CdBeGe$_{2}$As$_{4}$ (space group I$\bar{4}$) (-1% uniaxial strain along [001]) was studied in rev-vdW-DF2, where its computed smallest direct gap equals 0.362 eV.

ZnAu$_{2}$SiS$_{4}$ (space group I$\bar{4}$2m) was studied in vdW-DF2 (remark: without LO-TO splitting), where its top optical phonon equals 430 cm-1.

NbZrHfTe$_{6}$ (space group P3m1) was studied in BEEF-vdW, where its density of states within about 0.2 eV of the Fermi level equals 0.478 states/eV per atom.

RuCaO$_{4}$ (space group I4$_{1}$/a) (+0.5% biaxial strain in the (001) plane) was studied in PBEsol, where its net moment equals 0.00 μB/atom.

Within r²SCAN0, AlNaPH (space group P6$_{3}$mc) (at 10 GPa) is found to have a computed band gap of 3.60 eV.

Within evGW0@r²SCAN, zinc pyroarsenate (Zn$_{2}$As$_{2}$O$_{7}$) (space group C2/m) is found to have a computed band gap of 5.06 eV.

Within SG4, tetragonal silicon disulfide (space group I$\bar{4}$2d) (-0.8% biaxial strain in the (100) plane) is found to have a computed band gap of 2.89 eV.

Mg$_{3}$Be$_{4}$Se$_{2}$Te$_{5}$ (space group R3m) was studied in PET-MAD-S 1.6+D3(BJ) (machine-learned potential), where its elastic constant C44 equals 17.65 GPa, its Poisson's ratio (Hill average) equals 0.288, its longitudinal speed of sound in a polycrystal equals 4.319 km/s, its transverse speed of sound in a polycrystal equals 2.355 km/s and its elastic Debye temperature equals 268.2 K.

Within rVV10, MnV3Se8 (space group P-3m1) is found to have an elastic constant C13 of 23.96 GPa, an elastic constant C33 of 44.06 GPa, an elastic constant C44 of 14.81 GPa, a highest zone-centre vibration of the computed cell of 273.3 cm⁻¹, a largest spin moment on one atom of 3.049 μB and a Poisson's ratio (Hill average) of 0.273.

Within rVV10, MoSnS$_{4}$ (space group Amm2) is found to have a density of states within about 0.2 eV of the Fermi level of 0.469 states/eV per atom.

Within evGW0@r²SCAN, Hg$_{4}$PbSe$_{5}$ (space group Imm2) is found to have a computed smallest direct gap of 1.111 eV.

TlSiS3 (space group P-31m) was studied in r²SCAN+D4, where its volume equals 22.8 Å³/atom.

Within PBE0, Ga$_{2}$AgLiSe$_{3}$Te (space group P1) is found to have a computed band gap of 2.80 eV.

NbW2MoSi8 (space group Cmmm) was studied in LDA, where its density of states within about 0.4 eV of the Fermi level equals 0.213 states/eV per atom.

Within PET-OMAD-S (machine-learned potential), Sn$_{2}$RbCsO$_{3}$ (space group R$\bar{3}$m) (-0.8% biaxial strain in the (10-10) plane) (remark: without LO-TO splitting) is found to have a top optical phonon of 666 cm-1.

Within PBEsol, In2Ga2SbAs3 (space group P4mm) (remark: doubtful: the cell and its end members may not have kept one structure) is found to have an energy of mixing from InGaSb2 and InGaAs2 in the P4/nmm structure of 1.828 meV/atom.

Within AM05, ordered Ta$_{0.75}$Nb$_{0.25}$NO (space group Cm) (remark: doubtful: it includes the strain energy of another functional's geometry) is found to have an energy of mixing from TaNO and NbNO in the C2/m structure of 6.106 meV/atom.

Within r²SCAN, TaGeSi (space group F222) is found to have a computed band gap of 0.00 eV. Experimentally, TaGeSi (phase not stated) has a band gap of 0 eV (metallic, no gap).

Within r²SCAN+D3(BJ)+SOC, ordered ZnSe$_{0.5}$Te$_{0.5}$ (space group I$\bar{4}$2d) is found to have a hole mass (harmonic mean over directions) of 0.260 m_e.

ZrSnF$_{6}$ (space group R$\bar{3}$) was studied in r²SCAN+D3(BJ), where its static permittivity equals 14.4.

TiWO$_{4}$ (space group Imm2) was studied in HSE12, where its density of states within about 0.2 eV of the Fermi level equals 0.191 states/eV per atom.

Within PBEsol, HfZrO4 (space group Pmmn) (+0.75% shear strain between [010] and [100]) is found to have a mean distance to the nearest neighbour of 2.067 Å, a shortest distance from Hf to its first shell of neighbours of 2.064 Å and a longest distance from Hf to its first shell of neighbours of 2.065 Å.

SnGa$_{2}$MgN$_{4}$ (space group I$\bar{4}$2m) was studied in r²SCANh, where its computed band gap equals 2.31 eV.

V$_{3}$Ba$_{2}$O$_{9}$ (space group P2$_{1}$) (+1.5% uniaxial strain along [001]) was studied in r²SCAN, where its lowest optical phonon at the zone centre (negative if imaginary) equals 48.45 cm⁻¹.

In$_{2}$CuAgS$_{2}$Te$_{2}$ (space group C2) was studied in PBEsol, where its volume equals 26.4 Å³/atom.

Within HSE06, Al5As2Sb3 (space group I-4m2) (+1% biaxial strain in the (001) plane) is found to have a computed smallest direct gap of 1.414 eV.

ordered Al$_{0.5}$Ga$_{1.5}$SSe$_{2}$ (space group Cm) was studied in PBEsol, where its bulk modulus equals 27 GPa.

HfSrF$_{6}$ (space group R$\bar{3}$m) was studied in LDA, where its computed band gap equals 6.64 eV.

Within r²SCAN, ZnAg$_{2}$Br$_{4}$ (space group I$\bar{4}$) is found to have a volume of 29.4 Å³/atom.

Hf2TaSe3Te3 (space group P3m1) was studied in r²SCAN+D3(BJ), where its volume equals 26.6 Å³/atom.

AgCuBeGeSe$_{4}$ (space group I$\bar{4}$) was studied in LDA (remark: doubtful: it includes the strain energy of another functional's geometry), where its energy of formation equals -0.27 eV/atom.

PdAuNiSn2 (space group P3m1) (+1% biaxial strain in the (10-10) plane, other dimensions held) was studied in HSE06, where its lowest optical phonon at the zone centre (negative if imaginary) equals 54.58 cm⁻¹.